Calculated properties

With PBEsol, we obtain for TiSiC2 in P3m1 (-0.8% biaxial strain in the (11-20) plane) a lowest ω_opt(Γ) (< 0 if imaginary) of 201.5 cm-1.
With MACE-MPA-0 (machine-learned potential), we obtain for Al₂GaLuO₆ in Cm a lowest ω_opt(Γ) (< 0 if imaginary) of 70.72 cm-1.